Calculated properties

[PBE0] GdY2Sc2ZrO12 (No. 8): formation energy = -3.03 eV per atom